vdW-DF2 predicts that tetragonal Al1 In2 Sc1 (#123) (same cell size and shape as YIn2Al) has a density of states N(E) averaged over approximately EF ± 0.2 eV of 0.541 states/eV per atom.

r²SCAN gives tetragonal stannic selenide (SnSe2) (#122) ([110] axis strained uniaxially by -4.5%) a softest optical mode frequency at q = 0 (negative if unstable) of 41.55 cm⁻¹.

r²SCAN predicts that orthorhombic Ag1 Au1 Ca2 Se2 Te4 Y2 (#38) (same cell size and shape as Sr2Y2AgAuSe2Te4) has an average distance from each atom to its closest neighbor of 2.828 Å and a mean bond length between the Ca site and its 2 nearest neighbours of 3.073 Å.

GGA-PBEsol gives Cu2In2S3Te (C2) (+1.2% shear strain between [100] and [010]) a ΔE vs. the undeformed cell of 0.337 meV/atom and a shear stress of 0.399 GPa.